Calculated properties

Task: estimate the DD-PBE0 on HSE06 geometries result for the Liᵢ-Si_{Hf} complex in monoclinic HfO₂ in P2₁/c (charge 0, spin 1/2, about C1 symmetry, nucleus: Si with 3 O at 1.64 to 1.67 Å and 1 Li at 2.36 Å, part of the defect and with the most spin) (remark: this charge is never the stable one).
Answer: net spin within the atom's Voronoi cell 0.531 electrons

Q: What does r²SCAN on HSE06 geometries give for a C monovacancy paired with a vanadium-on-Si substitution in 4H-CSi (4H polytype, charge 0, spin 1/2, on the hexagonal site of C and the hexagonal site of Si, about Cs symmetry, nucleus: V with 3 C at 2.05 Å, part of the defect and with the most spin)?
A: The net spin within the atom's Voronoi cell is 1.110 electrons.